When TiCuSb (space group I4/mmm) is calculated with vdW-DF2, the volume is 19.3 A^3/atom.
We ran DFT (PBEsol) on FrK2CrO4 (space group I-42m) (remark: without LO-TO splitting) and found that its highest phonon wavenumber at q = 0 (without LO–TO splitting) is 793 cm⁻¹.
When an Al-for-Mo substitution (Al(Mo)) in Mo2Ga2C (space group P63/mmc) (1/16 substitution) is calculated with WC (remark: doubtful: it includes the strain energy of another functional's geometry), the substitutional energy is 0.97 eV.
We ran hybrid DFT (HSE06) on the (11-20) surface plane of Sc2GeN (space group P63/mmc) (8.0-Å-thick slab) and found that its electronic DOS in a window of about ±0.2 eV centered on the Fermi energy is 0.497 states/eV per atom.